{"compound": "intermetallic MgMnSn", "space_group": "F-43m", "method": "r2SCAN meta-GGA", "volume [Å3/atom]": 24.1}
{"compound": "intermetallic V4Pd5Cu", "space_group": "P4/m", "method": "GGA-PBEsol", "formation energy per atom [eV atom⁻¹]": -0.19}